According to r²SCAN, GaBAsBi [R3m] has a theoretical band gap of 0.00 eV. According to r²SCAN, ordered In0.875Al0.125As [P-42m, no. 111] has a theoretical smallest direct gap of 0.371 eV. According to rigid-ion Morse (force field), ordered Sn0.5Ge0.5O2 [Cmmm, no. 65] (uniaxial strain ∥ [010]: +1.5%) has a volume of 10.8 Å³/atom. According to PBEsol+D3(BJ), ordered AlP0.25Sb0.5As0.25 [Pm, no. 6] has an energy of formation of -0.21 eV/atom. According to RPBE, CuSbTeSe [R3m] (remark: doubtful: it includes the strain energy of another functional's geometry) has an energy of formation of -0.02 eV/atom. At the PBE+U level, Rb3GdF6 [Fm-3m] shows an energy of formation of -3.51 eV/atom. According to DFT-LDA, ordered PtGe0.25Si0.75 [R3m, no. 160] has a volume of 14.8 Å³/atom. At the PET-OMAD-S (machine-learned potential) level, NbTi4N5 [C2/m, no. 12] (uniaxial strain ∥ [100]: -1%) shows an energy relative to the unstrained cell of 0.913 meV/atom and a uniaxial stress, positive in tension of -3.062 GPa.